DFT results

formula  case  method  average DOS within approximately ±0.2 eV of the Fermi level [states/eV per atom]
Pt₃Au₂  film, in (0001) orientation,, about 12 Å thick ({111} on the underlying cubic axes)  vdW-DF3-opt2  0.970